Simulation summary

a-InGaZnO4 obtained at a quenching rate of 270 K ps⁻¹, H atom (neighbours Zn at 1.70 Å (which has 4 O); nearest O at 2.33 and 2.37 Å) with the most spin in its sphere at interstitial H (charge 0; as H on metal; nearest metals Zn at 1.7 Å, Ga at 2.4 Å, Zn at 2.5 Å, Ga at 2.8 Å and In at 3.0 Å) by LAK on r²SCAN geometries (remark: a learned potential made the glass; the structure isn't a minimum in HSE06; this form is never the stable one in HSE06) -> ¹H a_iso 887 MHz, ¹H hyperfine coupling tensor principal component (smallest in magnitude) 884 MHz, ¹H hyperfine interaction along the principal axis of second-strongest coupling 888 MHz, principal value of A(¹H) with the largest magnitude 890 MHz